DFT results

HSE06 hybrid DFT predicts that C on Si's site near the interface of SiO2 on the polar faces of 4H-SiC (2.1 Å into the amorphous SiO2 from interface 1, the Si face, (0001), of 4H-SiC against SiO2, at a site bonded to 4 O) (remark: one site in one model; shallow levels aren't counted; includes a wider rearrangement of the stack) has a stable charge across the gap of 4H-SiC of 0.00 e.